Computed values

* intermetallic PtCuSn<sub>2</sub> [P-3m1], (11-20) facet, 8.2-Å-thick slab: PBE density of states within about 0.2 eV of the Fermi level 0.526 states/eV per atom
* NbWSe<sub>2</sub>Te<sub>2</sub> [P3m1], neutral Se<sub>W</sub>, 24-atom supercell, referenced to the pure elements: PET-OMat-S (machine-learned potential) (remark: doubtful: it includes the strain energy of another functional's geometry) formation energy 3.44 eV
* SnGe [P63/mmc], (11-20) surface, 4.1 Å film: r2SCAN work function 4.74 eV
* strontium vanadium oxide (Sr<sub>2</sub>VO<sub>4</sub>), (001)-cut slab, thickness of about 13 Å, with substitution of the outermost Sr by Pb: PBEsol work function 2.81 eV